* hydroxylated α-phase Al2O3(0001) with 15.3 bridging OH per nm², after adsorbing 2.9 HCl per nm², removal of one surface atom as AlCl3(g), 1.37 nm² supercell: HSE06//r²SCAN+rVV10 (remark: not checked against measurements; an upper bound) removal energy (at the easiest site found, with any ligands taken from the surface) 3.34 eV
* initially clean rutile GeO2(110) with 2.8 adsorbed HBr molecules per nm², removal of one surface atom as H2O(g), 1.07 nm² supercell: HSE06//r²SCAN+rVV10 (remark: not checked against measurements; an upper bound; sensitive to the slab's thickness) removal energy (at the easiest site found, with any ligands taken from the surface) 3.02 eV
* mixed Br/F-terminated Si(100)-(2×1), made from the one-Br-per-dimer-atom surface by replacing 6.8 Br per nm² with F, removal of one surface atom as SiF(g), 1.18 nm² supercell: r²SCAN+rVV10 (remark: not checked against measurements; an upper bound) removal energy (at the easiest site found, with any ligands taken from the surface) 6.08 eV
* Ge(100)-(2×1), with one Cl on each dimer atom, after replacing 1.6 Cl per nm² by F, removal of one surface atom as GeF(g), 1.28 nm² cell: rev-vdW-DF2//r²SCAN+rVV10 (remark: not checked against measurements; an upper bound) removal energy (at the easiest site found, with any ligands taken from the surface) 3.69 eV
* initially unpassivated rhodium (111) surface with bromine adsorbed to an areal density of 4.0 atoms/nm², removal of one surface atom as Rh(g), 0.75 nm² supercell: rev-vdW-DF2//r²SCAN+rVV10 (remark: not checked against measurements; an upper bound; r2SCAN+rVV10's magnetism here may be an artefact) removal energy (at the easiest site found, with any ligands taken from the surface) 7.19 eV